Au2Cu3Al2 (space group #12), (001) slab, 12.6 Å slab by PET-OMAD-S (machine-learned potential) → surface energy per unit area 1.20 J m⁻²
zinc metatitanate (space group #36), (010) slab, 13.7 Å slab by rigid-ion Morse (force field) → surface energy per unit area 1.38 J m⁻²
La4SnSe3 (space group #139), (100) slab, 15.4 Å slab by vdW-DF-C09 (remark: doubtful: it includes the strain energy of another functional's geometry) → surface energy per unit area 0.80 J m⁻²
FeAuSb4 (space group #14), (001) slab, 12.9 Å slab by MS0 (remark: doubtful: it includes the strain energy of another functional's geometry) → surface energy per unit area 0.58 J m⁻²
Y4AgIn (space group #123), (110) slab, 7.5 Å slab by PBEsol → surface energy per unit area 0.99 J m⁻²
UIr2Si2 (space group #129), (100) slab, 8.1 Å slab by rVV10 (remark: not the ground state; doubtful: it includes the strain energy of another functional's geometry) → surface energy per unit area 1.85 J m⁻²
ScFeIrRh (space group #216), (110) slab, 8.7 Å slab by PBEsol → surface energy per unit area 1.87 J m⁻²
TiNi2Cu (space group P4/mmm), (110) surface, 6.4 Å film by EAM (force field) → surface energy per unit area 1.61 J m⁻²
BaZrO3 (space group R-3c), (10-10) surface, 5.1 Å film by r²SCAN → surface energy per unit area 1.30 J m⁻²
NaRhS2 (space group #164), (11-20) slab, 3.6 Å slab by PBEsol → surface energy per unit area 0.84 J m⁻²
Pt3In (space group I4/mmm), (100) surface, 6.1 Å film by MS-B86bl (remark: doubtful: it includes the strain energy of another functional's geometry) → surface energy per unit area 1.51 J m⁻²
Na3LaCl6 (space group #148), (10-10) slab, 8.1 Å slab by HSE12s (remark: doubtful: it includes the strain energy of another functional's geometry) → surface energy per unit area 0.18 J m⁻²